DFT results

formula & space group & case & method & magnetic ions' share of the states at the poorer edge of the gap by DMFT, taken as 0 if there is no gap or a wide band sets it [%] \\
\hline
N$_{8}$NaSr$_{3}$Ti$_{2}$V$_{2}$ & P4mm & double counting: fixed, bands: r2scan, kelvin: 600 & r2SCAN+DMFT at 600 K with a fixed double counting & 0.00 \\
HfMnB4 & Cmmm & - & r2SCAN+DMFT at 600 K with a fixed double counting & 0.00 \\